DFT results

| compound | symmetry | case | theory | remark | result |
|---|---|---|---|---|---|
| fluorinated monoclinic HfO2(-111), with 18.3 F per nm² | - | C atom (bonded to 3 H and O) of intact adsorbed SiMe3(OMe), coverage 0.76 per nm² | r²SCAN ΔSCF on r²SCAN+rVV10 geometries | not checked against measurements; the surface is metastable, as it has a lower form; a bond of the surface opens | core-level C 1s binding-energy shift (relative to C bonded to 3 H and O in gaseous SiMe3(OMe)) 1.33 eV; initial-state part of the C 1s shift (relative to C bonded to 3 H and O in gaseous SiMe3(OMe)) 2.41 eV; final-state (screening) part of the C 1s shift (relative to C bonded to 3 H and O in gaseous SiMe3(OMe)) -1.08 eV |
| α-Al2O3 | R-3c | Ge on Al's site next to Ge on Al's site, charge -1, spin 1/2, about C1 symmetry | r²SCAN on HSE06 geometries | this charge is never the stable one | net spin on all the Al atoms 0.01 electrons; net spin on all the Ge atoms 0.40 electrons; net spin on all the O atoms 0.58 electrons |
| MoN | Pnma | interstitial He, most stable site, He next to 4 N and 3 Mo | r2SCAN meta-GGA | - | Bader charge of He -0.09 e; Bader volume of He 3.0 Å³ |
| 3-atom Nb cluster on CH3-terminated Si(111), with one CH3 per top-layer Si atom | - | lowest total energy among the structures sampled, no cluster-surface reaction | DFT (PBEsol) | the same calculation in r2SCAN+rVV10 missed its lab check; an atom lies within the surface; includes the cost of raising sunken adatoms to the surface; rests on an intact structure that is metastable against reacting with the surface | binding energy per atom against isolated adatoms (positive if bound) -0.49 eV; energy to detach one atom as an isolated adatom 1.13 eV |